TiCp(OMe)3 adsorbed on bare Cu(111), molecular adsorbate, areal density 1.14 nm⁻²
functional: r²SCAN+rVV10
adsorbate charge state from Bader charge analysis (net charge, electron gain negative): -0.11 e
adsorbate-induced work-function shift, Δφ: -1.39 eV

SiCl4(ads) on clean Pd(111), molecular adsorbate, areal density 0.95 nm⁻²
functional: r²SCAN+rVV10
remark: at best metastable, as a reacted form is lower in r2SCAN+rVV10
adsorbate charge state from Bader charge analysis (net charge, electron gain negative): -0.05 e
adsorbate-induced work-function shift, Δφ: 0.15 eV

CHF3 adsorbed on amorphous SiO2 with 4.1 OH per nm², coverage 0.69 per nm², intact
functional: r²SCAN+rVV10
remark: one small patch, and a learned potential made the glass; the surface is metastable, as it has a lower form
adsorbate charge state from Bader charge analysis (net charge, electron gain negative): -0.02 e
vacuum energy level shift on adsorption: -0.10 eV

H2 adsorbed on SiCl-precovered Mo(321) with 5.4 SiCl per nm², slab area 1.11 × 10⁻¹⁴ cm² per cell
functional: rev-vdW-DF2
remark: an adsorbed state may be short-lived; it may split as it lands; the layer is metastable
sum of net atomic Bader charges over the adsorbate: -0.08 e
ΔWF on adsorption: -0.04 eV
top harmonic vibrational frequency of the adsorbed species: 3054 cm⁻¹

CHNC adsorbed on the (010) surface of ScSi with mixed Sc/Si termination (lattice parameters c < a < b)
functional: rev-vdW-DF2
remark: the program warned about an electronic state
sum of net atomic Bader charges over the adsorbate: -1.48 e
ΔWF on adsorption, 1.16 nm² per adsorbate: 0.55 eV
top harmonic vibrational frequency of the adsorbed species: 2911 cm⁻¹

NF3 adsorbate on dimerized Si0.5Ge0.5(100), 2×1 reconstruction, every dimer atom carrying exactly one Cl, molecular adsorbate, areal density 0.82 nm⁻²
functional: r²SCAN+rVV10
remark: one random arrangement of the alloy; at best metastable, as a reacted form is lower in r2SCAN+rVV10
adsorbate charge state from Bader charge analysis (net charge, electron gain negative): -0.02 e
vacuum energy level shift on adsorption: 0.07 eV

RhCl(PF3)2 adsorbed on Rh(111) precovered with 6.4 CH3 per nm², 1.57 nm² cell
functional: rev-vdW-DF2
sum of net atomic Bader charges over the adsorbate: -0.47 e
ΔWF on adsorption: 0.68 eV
top harmonic vibrational frequency of the adsorbed species: 829 cm⁻¹

Mo(N(CH3)2)4(NH2) adsorbed on Mo/N-terminated β-Mo2N(001)
functional: rev-vdW-DF2
sum of net atomic Bader charges over the adsorbate: -1.07 e
ΔWF on adsorption, 1.62 nm² per adsorbate: -0.78 eV
top harmonic vibrational frequency of the adsorbed species: 3437 cm⁻¹

adsorbed AlH(CH3)2F on Al/Rh-terminated RhAl(110)
functional: rev-vdW-DF2
remark: a pose with a barely broken bond is lower; some starts fell apart, so it may be short-lived
sum of net atomic Bader charges over the adsorbate: -0.53 e
ΔWF on adsorption, 1.01 nm² per adsorbate: 0.09 eV
top harmonic vibrational frequency of the adsorbed species: 2992 cm⁻¹

O3 on C-type (bixbyite) In2O3(111) after fluorination to 3.4 bridging F per square nanometre, molecular adsorbate, areal density 0.56 nm⁻²
functional: r²SCAN+rVV10
adsorbate charge state from Bader charge analysis (net charge, electron gain negative): -0.15 e
vacuum energy level shift on adsorption: -0.12 eV

ScI adsorbed on Al/Sc-terminated Al3Sc(111)
functional: rev-vdW-DF2
sum of net atomic Bader charges over the adsorbate: 0.50 e
ΔWF on adsorption, 1.16 nm² per adsorbate: -0.35 eV
top harmonic vibrational frequency of the adsorbed species: 232 cm⁻¹

(CH3)3CN adsorbed on (112)-oriented, Si-terminated tetragonal MoSi2 after predeposition of 16.9 Si atoms per nm², slab area 1.24 × 10⁻¹⁴ cm² per cell
functional: rev-vdW-DF2
remark: the surface itself rearranges; the layer rearranges into a lower form than its reference
sum of net atomic Bader charges over the adsorbate: -1.48 e
ΔWF on adsorption: -0.45 eV
top harmonic vibrational frequency of the adsorbed species: 3007 cm⁻¹

RuCp2 adsorbed on fluorinated α-Al2O3(0001), with 15.3 bridging F per nm², molecular adsorbate, areal density 0.73 nm⁻²
functional: r²SCAN+rVV10
adsorbate charge state from Bader charge analysis (net charge, electron gain negative): 0.02 e
vacuum energy level shift on adsorption: -0.02 eV

Ti(CH3)I3 adsorbed on the Al-terminated Al3Ti(110) surface
functional: rev-vdW-DF2
sum of net atomic Bader charges over the adsorbate: -1.47 e
ΔWF on adsorption, 1.4 nm² per adsorbate: 0.10 eV
top harmonic vibrational frequency of the adsorbed species: 2994 cm⁻¹

AlH2(N(CH3)3)/RuAl(100) (Al-terminated)
functional: rev-vdW-DF2
sum of net atomic Bader charges over the adsorbate: 0.14 e
ΔWF on adsorption, 1.07 nm² per adsorbate: -1.32 eV
top harmonic vibrational frequency of the adsorbed species: 3050 cm⁻¹

TiCl4 adsorbed on fluorinated hexagonal La2O3(0001), with 15.0 F per nm², coverage 0.83 per nm², intact
functional: r²SCAN+rVV10
remark: one of several forms of this termination; the surface is metastable, as it has a lower form
adsorbate charge state from Bader charge analysis (net charge, electron gain negative): 0.03 e
vacuum energy level shift on adsorption: 0.22 eV

imidazole adsorbed on bare RuO2(110), molecular adsorbate, areal density 0.85 nm⁻²
functional: r²SCAN+rVV10
remark: the slab's magnetism is unchecked; the slab's magnetism is probably much exaggerated
adsorbate charge state from Bader charge analysis (net charge, electron gain negative): 0.20 e
adsorbate-induced work-function shift, Δφ: -1.60 eV
adsorbate spin magnetic moment from Hirshfeld partitioning (absolute value): 0.01 μ_B

adsorbed AlClI on Al/Ni-terminated NiAl(110)
functional: rev-vdW-DF2
remark: some starts fell apart, so it may be short-lived
sum of net atomic Bader charges over the adsorbate: 0.32 e
ΔWF on adsorption, 0.94 nm² per adsorbate: 0.33 eV
top harmonic vibrational frequency of the adsorbed species: 494 cm⁻¹

SiMe3(NHSiMe3) adsorbed on a free monolayer of h-BN, coverage 0.74 per nm², intact
functional: r²SCAN+rVV10
adsorbate charge state from Bader charge analysis (net charge, electron gain negative): 0.00 e
vacuum energy level shift on adsorption: -0.14 eV

trifluoroacetylacetone (enol) adsorbed on bare cubic TaN(100), distorted, molecular adsorbate, areal density 0.65 nm⁻²
functional: r²SCAN+rVV10
remark: the thin slab distorts; the surface is metastable, as it has a lower form
adsorbate charge state from Bader charge analysis (net charge, electron gain negative): -1.28 e
adsorbate-induced work-function shift, Δφ: 0.27 eV

benzaldehyde adsorbed on amorphous Si3N4 with 4.3 NH2 and 4.3 NH per nm², molecular adsorbate, areal density 0.86 nm⁻²
functional: r²SCAN+rVV10
remark: one small patch, and a learned potential made the glass; the surface is metastable, as it has a lower form; at best metastable, as a reacted form is lower in r2SCAN+rVV10
adsorbate charge state from Bader charge analysis (net charge, electron gain negative): -0.05 e
vacuum energy level shift on adsorption: -0.20 eV

EtI adsorbed on bare Cu2O(111), molecular adsorbate, areal density 0.81 nm⁻²
functional: r²SCAN+rVV10
adsorbate charge state from Bader charge analysis (net charge, electron gain negative): 0.17 e
vacuum energy level shift on adsorption: -0.84 eV

SiHOC(CF3)(CHC(CF3)(O)) adsorbed on Ru(0001)
functional: rev-vdW-DF2
sum of net atomic Bader charges over the adsorbate: -0.66 e
ΔWF on adsorption, 1.59 nm² per adsorbate: 0.19 eV
top harmonic vibrational frequency of the adsorbed species: 3006 cm⁻¹

AlH adsorbed on Al-terminated θ-CuAl2(001)
functional: rev-vdW-DF2
sum of net atomic Bader charges over the adsorbate: -0.29 e
ΔWF on adsorption, 1.46 nm² per adsorbate: 0.12 eV
top harmonic vibrational frequency of the adsorbed species: 1168 cm⁻¹